Simulation summary

A N vacancy neighboring a Sc-on-Al substitution in wurtzite aluminum nitride (P63mc) (charge 0, spin 1/2, about Cs symmetry, nucleus: N with 4 Al at 1.89 to 1.92 Å, 3.58 Å from the atom with the most spin, mean of 2 alike) was studied in PBEsol on HSE06 geometries, where its isotropic ¹⁴N hyperfine coupling a equals 5.37 MHz, its axial ¹⁴N hyperfine coupling b (A∥ = a + 2b) equals 0.61 MHz, its quadrupole coupling eQVzz/h of ¹⁴N equals 0.44 MHz and its net spin on the atom (in its Voronoi cell) equals 0.014 electrons.